Simulation summary

* Cu2O (Pn-3m), N at the O position next to N at the O position, most favourable atomic arrangement for each defect charge: HSE06 (remark: the spin is unsure; the supercell may bias an open shell's anisotropy; not checked against measurements) change in formation energy at a hydrostatic volume change of -1.5% (charge +1, Fermi level at the valence band top) -35 meV, change in formation energy at a hydrostatic volume change of +1.5% (charge +1, Fermi level at the valence band top) 35 meV, change in formation energy at -2% biaxial strain in the (001) plane in the most favourable orientation (charge +1, Fermi level at the valence band top) -68 meV, change in formation energy at +2% biaxial strain in the (001) plane in the most favourable orientation (charge +1, Fermi level at the valence band top) 19 meV, change in formation energy at -1% strain under uniaxial stress along [110] in the most favourable orientation (charge +1, Fermi level at the valence band top) 2 meV, change in formation energy at +1% strain under uniaxial stress along [110] in the most favourable orientation (charge +1, Fermi level at the valence band top) 4 meV
* OH-terminated Si(111), one impact of a neutral 50 eV Ar atom, normal-incidence trajectory, lateral offset 1.68 Å from O (1.7 Å above top) and 1.72 Å from Si (at top), T = 0 K, evaluated when the force on the projectile is greatest: PBEsol on r2SCAN geometries (remark: not checked against measurements; one trajectory, not a mean) potential energy (relative to the slab at rest and the projectile far away) 25.16 eV
* AlH(CH3)I adsorbed on Al/Cu-terminated θ-CuAl2 (101) slab: RPBE//rev-vdW-DF2 (remark: the same calculation in rev-vdW-DF2 missed its lab check on binding energies) harmonic free energy of adsorption at 10 Pa (200 °C) 0.46 eV, harmonic free energy of adsorption at 10 Pa (300 °C) 0.73 eV, harmonic free energy of adsorption at 10 Pa (400 °C) 1.00 eV
* polar tetragonal (P4mm) PbTiO3(001) slab between the (001) faces of two short-circuited chromium electrodes, 16 cation planes thick, ending in TiO2 below and PbO above, bcc Cr strained to fit the film, abrupt single-domain model, polarized toward the top interface, planes counted from the interface that the polarization points away from: r2SCAN+rVV10 (remark: not checked against measurements) mean cation Bader charge in cation plane 1 2.16 e, mean cation Bader charge in cation plane 2 1.43 e, mean cation Bader charge in cation plane 3 2.29 e, mean cation Bader charge in cation plane 4 1.43 e, mean cation Bader charge in cation plane 5 2.29 e, mean cation Bader charge in cation plane 6 1.43 e
* vacuum-separated ZrO2 (-111) slab containing 5 cation layers and constructed from the monoclinic structure (space group P21/c), surface loading of 4 HF for every 44 Å² of each face: r2SCAN+rVV10 (remark: not checked against measurements) change from the bulk in the spacing between cation layers 2 and 3 (counted from the surface, mean of both faces) 0.6 %
* amorphous In-Ga oxide (In:Ga = 1:5), O atom (bonded to 1 In and 2 Ga; 2.84 Å from the defect) at an O vacancy holding two H (charge 0; as two H on metals; the missing O was bonded to 1 In and 2 Ga; nearest metals Ga at 2.0 Å, In at 2.0 Å, Ga at 2.4 Å, Ga at 3.0 Å and Ga at 3.2 Å): HSE06 on r2SCAN geometries (remark: such values missed their lab check; a learned potential made the glass; the sign means little, as η is near 1) quadrupole coupling C_Q of ¹⁷O 4.41 MHz
* tetragonal (P42/nmc) phase of ZrO2 doped with Ba on 6.25% of cation sites, with 3.12% of the O sites vacant for charge compensation, epitaxially strained to the (111) plane of the polar phase at 0% biaxial strain, in its own lowest-energy orientation, single Zr30Ba2O62 SQS: PBEsol (remark: the same calculation in r2SCAN+rVV10 missed its lab check; the tetragonal cell is distorted, and is tetragonal only on average) energy relative to the polar Pca21 film -17.1 meV per formula unit
* a free-standing (010) film of 6 cation layers cut from polar orthorhombic (Pca21) Hf0.5Zr0.5O2, polar axis c, Hf and Zr in alternate planes, with 2 H2O taken up on each face per 27 Å² cell: one-shot HSE06 on r2SCAN+rVV10 orbitals and geometries (remark: the same calculation in r2SCAN+rVV10 missed its lab check) surface energy (mean of both faces, relative to the crystal and free H2O at 0 K) -0.06 J/m2
* C_2O≡Si• near the interface of SiO2 on 3C-SiC(001), 0.8 Å into the 3C-SiC from interface 1, total charge 0, reaction: Si• + H2 → Si-H + H: HSE06 (remark: one path at one site in one model; may include a change elsewhere in the stack; the reactants have a lower arrangement; this method missed its lab check) forward barrier 0.69 eV
* (100) surface of Si0.5Ge0.5 whose dimers each carry OH on silicon and H on germanium, on alternate sides of the row, etch step (*GeH)(*Si)2Si(OH) + HF(g) + H2O(g) → (*GeH)(*Si)SiF(OH) + *SiH + H2O(g) (HF breaking the Si-Si back bond, with H2O as the proton's relay), target Si bound before the step to O at 1.66 Å, Ge at 2.47 Å and two Si neighbours at 2.35 and 2.36 Å, 2.35 Å bond severed, in-plane cell area 1.22 nm²: transition-state theory on HSE06-D3(BJ)//r2SCAN+rVV10 with a ωB97M-V cluster correction (remark: r2SCAN+rVV10 missed its lab check on barriers; one random arrangement of the alloy; other bonds change too; this method's largest rise lies between other states) log10 of the rate constant of crossing the barrier in s⁻¹ (from the adsorbed state, 25 °C) -11.5, log10 of the rate constant of crossing the barrier in s⁻¹ (from the adsorbed state, 250 °C) -0.9, log10 of the rate constant of crossing the barrier in s⁻¹ (from the adsorbed state, 600 °C) 4.8
* h-BN (P63/mmc), C on N's site next to a vacancy of N, at the measured lattice, charge +1, spin 1/2, about Cs symmetry, nucleus: N with 3 B at 1.41 to 1.47 Å, 2.48 Å from the atom with the most spin: DD-PBE0 on HSE06 geometries isotropic ¹⁴N hyperfine coupling a 1.62 MHz, axial ¹⁴N hyperfine coupling b (A∥ = a + 2b) 2.35 MHz, quadrupole coupling eQVzz/h of ¹⁴N -0.72 MHz, net spin on the atom (in its Voronoi cell) 0.043 electrons
* amorphous multicomponent oxide with In, Ga and Zn cations in a mole ratio of 3:1:1, In atom (bonded to 6 O; 3.60 Å from the defect) at interstitial H (charge -1; as a hydroxyl; nearest metals Ga at 2.5 Å, In at 2.7 Å, Ga at 2.7 Å, In at 2.9 Å and Ga at 3.1 Å): LAK on r2SCAN geometries (remark: such values missed their lab check, which had only other elements; a learned potential made the glass; it may ionize in a larger cell; metals trap two of the electrons, and in HSE06 such forms are almost never as stable as charge +1; includes a lasting rearrangement of the glass) quadrupole coupling C_Q of ¹¹⁵In -188 MHz
* IrO2 (P42/mnm), vacancy-mediated migration of Mn, Ir sublattice, paired with V_Ir, rich limits at the elemental references or the onset of spontaneous vacancy formation, other compounds not considered: RPBE on r2SCAN geometries (remark: the same calculation in r2SCAN missed its lab check; a saddle isn't fully relaxed; a lower path may be missing; diffusion in real samples may be far faster) activation energy of diffusion with equilibrium vacancies (Ir-rich) 5.94 eV, activation energy of diffusion with equilibrium vacancies (O-rich) 4.12 eV
* gadolinium-doped TiO2 anatase with interstitial hydrogen (1 Gd in place of Ti and 1 H_int in 16 formula units), minimum-energy configuration among those examined, no residual stress, sp. gr. P1, anatase parent-cell axes (a ≤ b), monodomain at constant strain and 0 K: LDA (remark: the same calculation in r2SCAN+rVV10 missed its lab check; functionals disagree on whether it's polar; the cell is polar, so this may be a frozen ferroelectric's response) mean static permittivity 43.0, static permittivity along a 46.5, static permittivity along b 55.4, static permittivity along c 27.2
* the gas-phase dissociation Si(OMe)3(dmae)⁺ → Si(OMe)2(dmae) + OCH3⁺ (rearranged), dmae: 2-dimethylaminoethoxo: ωB97M-V//ωB97X-D3(BJ) (remark: not checked against measurements) dissociation energy at 0 K 5.07 eV
* Q³ α-cristobalite SiO2(101) surface (4.9 SiOH nm⁻²), band of the torsion of OH bonded to Si (one mode per cell) at the reacting site after the step B-O-H* + HfCl4 → B-O-HfCl3* + HCl (earlier: BCl3 binds at O-H and loses Cl as HCl, then H2O replaces the grafted group's Cl with OH, releasing HCl (twice)), slab model with a cell area of 1.6 nm²: r2SCAN+rVV10 (remark: the product may have lower forms) share of the named motion in the band 68 %